Calculated properties

r2SCAN+rVV10 predicts that the reaction O-H* + Ru(EtCp)(NC4H4) → O-Ru(NC4H4)* + EtCpH (Ru(EtCp)(NC4H4) = (ethylcyclopentadienyl)(pyrrolyl)ruthenium) on amorphous WO3 with an OH density of 4.1 nm⁻², as a model of native W oxide (lateral cell area: 1.46 nm²) (remark: one patch of a glass that a learned potential made) has a length of the new Ru-O bond in the product of 2.02 Å.

r2SCAN+rVV10 predicts that the reaction RuCpEt(CO)2 → Ru(C5H5)(CO)2* + Et* (RuCpEt(CO)2 = dicarbonyl(cyclopentadienyl)(ethyl)ruthenium) on a-HfO2 with an OH site density of 6.7 sites/nm² (lateral cell area: 1.19 nm²) (remark: one patch of a glass that a learned potential made) has a length of the new Ru-O bond in the product of 2.12 Å and a length of the new C-Hf bond in the product of 2.33 Å.

r2SCAN+rVV10 predicts that the reaction O-H* + Ru(EtCp)(NC4H4) → O-Ru(NC4H4)* + EtCpH (Ru(EtCp)(NC4H4) = (ethylcyclopentadienyl)(pyrrolyl)ruthenium) on amorphous SiO2 with 4.1 OH per nm² (1.45 nm² cell) (remark: one patch of a glass that a learned potential made; the reference surface relaxed to a lower form; the slab has a lower form) has a length of the new Ru-O bond in the product of 1.96 Å.

r2SCAN+rVV10 predicts that the reaction O-H* + RuCp2 → O-Ru(C5H5)* + CpH (RuCp2 = bis(cyclopentadienyl)ruthenium) on β-Si3N4(0001) with 6.0 OH and 6.0 NH per nm² (1.50 nm² cell) (remark: the slab has a lower form) has a length of the new Ru-O bond in the product of 1.91 Å.

r2SCAN+rVV10 gives the reaction Ru(acac)3 → Ru(acac)2* + acac* (Ru(acac)3 = tris(acetylacetonato)ruthenium) on amorphous TiO2 with 4.1 OH per nm² (1.46 nm² cell) (remark: one patch of a glass that a learned potential made) a length of the new Ru-O bond in the product of 2.09 Å and a length of the new O-Ti bond in the product of 2.00 Å.

r2SCAN+rVV10 gives the reaction Ru(EtCp)(NC4H4) → Ru(NC4H4)* + EtCp* (Ru(EtCp)(NC4H4) = (ethylcyclopentadienyl)(pyrrolyl)ruthenium) on hydroxylated m-ZrO2(-111) with 4.5 bridging OH/nm² (lateral cell area: 1.33 nm²) a length of the new Ru-O bond in the product of 2.00 Å and a length of the new C-Zr bond in the product of 2.53 Å.

r2SCAN+rVV10 gives the reaction O-H* + RuCpEt(CO)2 → O-Ru(C5H5)(CO)2* + C2H6 (RuCpEt(CO)2 = dicarbonyl(cyclopentadienyl)(ethyl)ruthenium) on O-terminated TiN(111) with 1 ML O on the sites of the next N layer and H on 1/3 of the O atoms (lateral cell area: 0.93 nm²) a length of the new Ru-O bond in the product of 2.22 Å.